Simulation summary

crystal  space group  method  B_0 [GPa]
B₂SiGe₃P₂  #5  MACE-MPA-0 (machine-learned potential)  114
As4Se7  P-1  rVV10  23